At the r2SCAN level, tetragonal Mn₅Ga₃ [P4/mmm] shows a max. atomic moment of 3.87 μ_B, a volume magnetization μ0M of 0.00 T, a magnitude of the spin polarization at the Fermi level of 0.00 % and a ferromagnetic stabilization energy relative to the lowest competing magnetic order of -91 meV per magnetic atom.
At the AFQMC on cohesion (against r²SCAN) level, tetragonal BeAl₂SiN₄ [I4̄2m] shows an auxiliary-field quantum Monte Carlo correction to the cohesive energy of 0.00 eV atom⁻¹.
According to r2SCAN, orthorhombic GdGaO₃ [Pnma] has a ρ_calc of 8.11 g/cc, an energy above the lowest-energy combination of other phases of 24 meV/atom and an energy of cohesion of 5.99 eV atom⁻¹.
According to r2SCAN, monoclinic Li₂RuO₃ [C2/m] has a ΔEf of -1.7 eV atom⁻¹.
At the r2SCAN level, orthorhombic Na₂NiSe₂ [Cmc2₁] shows a K0 of 39 GPa.
At the r²SCAN+U level, triclinic Bi₃V₁₆O₃₂ [P1] shows a V/N of 11 Å^3/atom.
According to r²SCAN+rVV10, rhombohedral Na₃(BH₄)₂ [R3̄m] has a ΔEf of -0.3 eV atom⁻¹.
According to a test of r²SCAN's magnetic order (no splitting calculated), Eu2MgH6 [P-3m1] (remark: not an altermagnet) has a mean AM spin splitting at the HSE06 level of 0.000 eV.
According to r2SCAN, HfTi3N4 [Cmmm] has a shear modulus of 189 GPa and an E of 464 GPa.
According to r2SCAN, monoclinic Cs₂Ta₃Br₉ [C2/m] has a K0 of 8 GPa.
According to r2SCAN, tetragonal Ca₃Mn₂O₇ has a net magnetization of 0.0 μB per atom.
At the r2SCAN level, monoclinic CuAlSeS [Cc] shows a theoretical Eg of 1.9 eV.